Simulation summary

When CoPtRhCuAl8 in Cmmm is calculated with DFT (PBEsol) (remark: doubtful: the cell and its end members may not have kept one structure), the energy of mixing ΔE$_{mix}$ (reference states: CoRh$_{2}$CuAl$_{8}$ and CoPt$_{2}$CuAl$_{8}$, both in space group Cmmm) is 3.092 meV/atom.